First-principles data

## CsCuGeTe3 (No. 20)
r²SCAN+rVV10 results
density: 5.27 g/cm³
energy above competing phases: 44 meV/atom
cohesive energy: 3.17 eV/atom

## Mg23Sb3N3 (No. 99), wavelength: 800, thickness: 10
r²SCAN, from the optical spectrum results
plasma energy of the free electrons: 4.01 eV

## V3PN (No. 63)
PBEsol results
density: 6.09 g/cm³
energy above competing phases: 3 meV/atom
states at Fermi level: 0.74 per eV per atom

## La2Gd2Cu2ZrTiO12 (No. 4)
r²SCAN+U results
largest atomic moment: 6.83 μB
magnetisation: 0.00 T
lead of parallel spins over the best other order: -71.9 meV per magnetic atom

## Ti2Nb3Co4CuGe5 (C2)
r2SCAN results
shear modulus: 99 GPa
Young's modulus: 249 GPa

## Mg3InP3 (No. 160)
HSE06 results
calculated least direct gap: 1.85 eV
calculated band gap with spin-orbit coupling: 1.82 eV
density: 2.89 g/cm³
energy above competing phases: 57 meV/atom

## Rh6VO4(PO4)5 (No. 5)
r2SCAN results
bulk modulus: 120 GPa

## ordered Mg0.2Cd0.8Te (No. 119)
derived from AMSET without the carriers' screening of phonons (r²SCAN's bands fitted to HSE06's, with spin-orbit coupling), and from the phonons' Boltzmann equation (r²SCAN+rVV10) results
peak figure of merit with holes at 600 K for the lattice scaled from 300 K: 0.27

## Ti3SnO8 (No. 115)
HSE06 results
calculated band gap: 3.7 eV

## PbAs2Po4(100) slab (No. 12)
r²SCAN+rVV10 results
surface energy: 0.3 J/m²

## WMo2Tc (No. 225)
r2SCAN results
volume: 15 Å³ per atom

## MgNiO2 (No. 166), temperature: 300
Boltzmann equation in r²SCAN+U results
remark: without scattering by spins
mean lattice thermal conductivity in r2SCAN+U at 300 K: 25.1 W/(m K)
lattice thermal conductivity in its worst direction at 300 K by the Boltzmann equation in r2SCAN+U: 21.80 W/(m K)
ratio of the best direction's lattice thermal conductivity to the worst's at 300 K by the Boltzmann equation in r2SCAN+U: 1.23

## ScNb (Pm-3m)
r2SCAN results
root-mean-square Fermi velocity: 4.81 10⁵ m/s
plasma frequency along a: 5.14 eV
plasma frequency along b: 5.14 eV
plasma frequency along c: 5.14 eV

## MgPdS2 (C2/m)
LDA results
density: 4.61 g/cm³
energy above competing phases: 139 meV/atom

## VRhB3 (Cmcm)
r²SCAN, from the Fermi surface results
mean plasma frequency: 3.77 eV

## magnesium antimonide (No. 122), temperature: 300, bands: hse06, carriers: electrons, doping: 19
r²SCAN's bands fitted to HSE06's (with spin-orbit coupling) results
band gap of the bands used, in HSE06 with spin-orbit coupling: 1.50 eV